Calculated properties

crystal; symmetry; system; functional; remark; result
gallium aluminum phosphide (GaAl3P4); P-43m; C_i, alloy with an ordered atomic arrangement; hybrid DFT (HSE06); "a lower state may be missing; this method missed its lab check on levels"; full width at half maximum of the emission band at 300 K for electron capture at charge +1 0.39 eV
gallium aluminum antimonide (GaAlSb2); P-4m2; W_Ga, alloy with an ordered atomic arrangement; DD-RSH-CAM; -; 300 K emission peak width (FWHM) for capture of a VBM hole by the 0 charge state 0.21 eV
rhombohedral BaTiO3; R3m; interstitial Co; DD-RSH-CAM; "a lower state may be missing; this method missed its lab check on levels"; full width at half maximum of the emission band at 300 K for electron capture at charge +3 0.83 eV
rutile MgF2; P42/mnm; interstitial Pt; DD-RSH-CAM; "a lower state may be missing; this method missed its lab check on levels"; 300 K emission peak width (FWHM) for capture of a VBM hole by the +1 charge state 1.03 eV